{"formula": "diamond-cubic Ge", "sg": "Fd-3m", "case": "interstitial magnesium atom, charge +2, no free-carrier scattering, 1e20 defects/cm³", "xc": "r²SCAN + T-matrix and Boltzmann transport", "remark": "this method missed its lab check on dopants that give free carriers", "lattice contribution to thermal conductivity at 300 K including boundary scattering with Lb = 20 nm [W/(m K)]": 6.83, "lattice contribution to thermal conductivity at 300 K including boundary scattering with Lb = 100 nm [W/(m K)]": 14.3, "lattice contribution to thermal conductivity at 300 K including boundary scattering with Lb = 1000 nm [W/(m K)]": 27.4}
{"formula": "amorphous InGaZnO4 generated with a cooling rate of 270 K/ps", "case": "In atom (neighbours O at 2.02, 2.07, 2.09, 2.25, 2.31 and 2.52 Å; nearest metal Ga at 3.00 Å; 4.8 Å from the defect) at an O vacancy holding one H (charge 0; as H on metal; the missing O was bonded to 1 In, 1 Ga and 2 Zn; nearest metals Ga at 1.9 Å, Zn at 2.4 Å, Zn at 2.5 Å, In at 2.9 Å and Ga at 3.4 Å)", "xc": "HSE06 on r²SCAN geometries", "remark": "not checked against measurements; a learned potential made the glass; this method's Ga and In couplings were 30 to 70% too small in two measured radicals; the isotropic part lacks core polarization; this form is never the stable one in HSE06", "isotropic hyperfine constant A_iso of ¹¹⁵In [MHz]": -22.8, "principal value of A(¹¹⁵In) with the smallest magnitude [MHz]": -22.0, "second-strongest principal hyperfine coupling to the indium-115 nucleus [MHz]": -22.9, "¹¹⁵In hyperfine coupling tensor principal component (largest in magnitude) [MHz]": -23.5}